the reaction Rh(acac)(cod)* → Rh(cyclo[CH2CH2CHCHCH2CHCHCH])(acac)* + H* on Rh(111) precovered with 23.5 B per nm², 1.57 nm² cell, acac: acetylacetonate, cod: 1,5-cyclooctadiene; rev-vdW-DF2 (remark: this method missed its lab check on clean surfaces' barriers; the surface itself rearranges; an adsorbed state may be short-lived; the layer has a lower arrangement that the search missed; the search may have missed a lower arrangement of the layer); activation energy from the adsorbed reactant: 1.79 eV
dissociation of adsorbed Ir(EtCp)(cyclo[CH2CH2CHCHCH2CHCHCH]) into adsorbed Ir(EtCp) and adsorbed cyclo[CH2CH2CHCHCH2CHCHCH] on iridium(100); r2SCAN+rVV10//rev-vdW-DF2 (remark: the same calculation in rev-vdW-DF2 missed its lab check; an adsorbate's ring lies on the surface, and has nearly left its metal; DFT didn't follow the whole path); activation energy from the adsorbed reactant: 1.34 eV